First-principles data

double perovskite tricalcium tungstate
functional: r²SCAN+rVV10
shear modulus G: 71 GPa
Young's modulus E: 182 GPa

B₄Mo₃ [Immm]
functional: r2SCAN
shear modulus G: 192 GPa
Young's modulus E: 480 GPa